First-principles data

crystal; symmetry; case; theory; remark; result
4H-SiC; -; (F_C + F_i) complex, 4H polytype, charge +1, spin 1/2, on the quasi-cubic site of C, about C1 symmetry, nucleus: F with 2 Si at 1.76 to 1.82 Å, part of the defect, 1.82 Å from the atom with the most spin; PBEsol on HSE06 geometries; probably depends on the cell's size; integrated spin magnetization in the atom's Voronoi volume 0.030 electrons
c-Si; -; Cl_Si center, charge +2, spin 1/2, about C2v symmetry, nucleus: Si with 4 Si at 2.35 to 2.37 Å, 3.54 Å from the atom with the most spin, mean of 4 alike; DD-PBE0 on HSE06 geometries; -; integrated spin magnetization in the atom's Voronoi volume 0.011 electrons
α-quartz SiO2; P3221; N on O's site next to P on Si's site, charge -1, spin 1/2, about C1 symmetry, nucleus: Si with 4 O at 1.60 to 1.63 Å, 2.98 Å from the atom with the most spin; DD-PBE0 on HSE06 geometries; this charge is never the stable one; integrated spin magnetization in the atom's Voronoi volume 0.001 electrons
monoclinic HfO2; P21/c; (O_i + O_i) complex, charge +1, spin 1/2, about C1 symmetry, nucleus: Hf with 8 O at 2.04 to 2.82 Å, 2.82 Å from the atom with the most spin; HSE; -; "integrated spin magnetization in the atom's Voronoi volume -0.002 electrons; p-projected spin magnetization within the atom's PAW sphere 0.001 electrons; integrated d spin density inside the atomic PAW sphere -0.003 electrons"
beta-Si3N4; P63/m; C on N's site next to P on Si's site, charge +1, spin 1/2, on the N site with 3 Si at a mean 1.73 Å, about Cs symmetry, nucleus: Si with 4 N at 1.72 to 1.78 Å, 4.28 Å from the atom with the most spin, mean of 2 alike; PBEsol on HSE06 geometries; -; integrated spin magnetization in the atom's Voronoi volume 0.001 electrons
Si2N2O; Cmc21; F on O's site next to a vacancy of N, charge -1, spin 1/2, about C1 symmetry, nucleus: Si with 1 O at 1.64 Å, 2 N at 1.74 to 1.76 Å and 1 Si at 2.52 Å, 3.6 Å from the atom with the most spin; HSE; -; "integrated spin magnetization in the atom's Voronoi volume 0.092 electrons; s-orbital spin population in the atom's PAW sphere 0.027 electrons; p-projected spin magnetization within the atom's PAW sphere 0.031 electrons; integrated d spin density inside the atomic PAW sphere 0.003 electrons"